Calculated properties

Compound	Symmetry	Functional	Electron effective mass [m0]
Sr3ErRhO6	R-3c	DFT (r2SCAN)	5.60
trigonal Ba3CeU2O9	P3m1	r2SCAN+U	3.90
AuSc3O6	P-1	DFT (r2SCAN)	2.00
K2BaHgSb2	Pmc21	r2SCAN+rVV10	0.10
rhombohedral Li3RhO3	R-3	DFT (r2SCAN)	4.20
monoclinic PbInBr3	P21/m	r2SCAN+rVV10	0.63
tetragonal Rb2SCl4	I4/mmm	r2SCAN+rVV10	0.94
tetragonal CsRbCdCl4	I4mm	r2SCAN+rVV10	0.51
monoclinic KNaPt(CN)4·3H2O	Cc	r2SCAN+rVV10	0.40
monoclinic MnGa2S4	-	DFT (r2SCAN)	0.45
monoclinic Fe2P5O15	Pc	r2SCAN+U	14.00
Ra2La4CuPtO10	Cmmm	DFT (r2SCAN)	31.00
monoclinic Rb2PbPuBr8	P2/m	r2SCAN+rVV10	26.00
monoclinic Rb4BeBr6	Cm	r2SCAN+rVV10	0.39
monoclinic K3Pr2SmO6	C2/m	DFT (r2SCAN)	0.71
low-pressure Mg3BN3	-	DFT (r2SCAN)	0.36